Simulation summary

r2SCAN predicts that RaSi7N10 (space group Pc) has a Vzz(Ra) of -12.6 ×10²¹ V/m² and an electric field gradient asymmetry η at the radium nucleus of 0.07.